Simulation summary

According to rev-vdW-DF2, the surface reaction Si<sub>3</sub>H<sub>8</sub>(ad) → SiH<sub>3</sub>SiH<sub>2</sub>SiH<sub>2</sub>(ad) + H(ad) on the Si termination of C54-TiSi<sub>2</sub>(111) in the presence of 5.9 preadsorbed I atoms per nm² (1.36 nm² cell) (remark: this method missed its lab check on clean surfaces' barriers; the surface itself rearranges; an adsorbed state may be short-lived; the layer has a lower arrangement that the search missed; the layer rearranges into a higher form than its reference, and a lower one may exist) has a reverse activation barrier from the separately adsorbed products of 1.11 eV.

According to r2SCAN+rVV10//rev-vdW-DF2, the reaction Si2H6* → 2 SiH3* on Si-terminated IrSi(011) (axes b < a < c) precovered with 5.1 F per nm² (1.57 nm² cell) (remark: the same calculation in rev-vdW-DF2 missed its lab check on clean surfaces' barriers; only an estimate, as no saddle converged; further bonds break past the saddle) has a reverse activation barrier from the separately adsorbed products of 3.58 eV.

At the r2SCAN+rVV10//rev-vdW-DF2 level, the surface reaction HCOOH(ads) → COOH(ads) + H(ads) on Ru(10-15) precovered with 1.8 ethylcyclopentadienyl groups per nm² (1.69 nm² cell) (remark: the same calculation in rev-vdW-DF2 missed its lab check on clean surfaces' barriers; the saddle is mainly another motion than the bond's breaking) shows a reverse activation barrier from the separately adsorbed products of 0.93 eV.

At the RPBE//rev-vdW-DF2 level, the reaction CoCl2* → CoCl* + Cl* on Si-terminated CoSi2(111) precovered with 16.1 Si per nm² (1.12 nm² cell) shows a reverse activation barrier from the separately adsorbed products of 1.04 eV, an apparent activation energy relative to the gas-phase reactant of -1.46 eV and a transition-state destabilisation relative to the clean surface, both energies referenced to the gas (positive = less stable) of 0.60 eV.

At the optB88-vdW//rev-vdW-DF2 level, the splitting of surface-bound HI into hydrogen and iodine adatoms on the (111) face of iridium precovered with 13.6 fluorine atoms per square nanometer (1.03 nm² cell) (remark: the same calculation in rev-vdW-DF2 missed its lab check on clean surfaces' barriers) shows a reverse activation barrier from the separately adsorbed products of 0.75 eV.

According to r2SCAN+rVV10//rev-vdW-DF2, Si<sub>2</sub>H<sub>6</sub>* → SiH<sub>3</sub>SiH<sub>2</sub>* + H* on Mo(321) precovered with 5.4 Si/nm² (1.11 nm² cell) (remark: the same calculation in rev-vdW-DF2 missed its lab check on clean surfaces' barriers; a bond is so stretched that an adsorbate may be little more than its pieces) has a reverse activation barrier from the separately adsorbed products of 0.94 eV.